DFT results

According to r2SCAN-L, BaSrF2 (space group R-3m) (+1.5% biaxial strain in the (0001) plane) (remark: doubtful) has a mean Fermi velocity of 2.633 10⁵ m/s.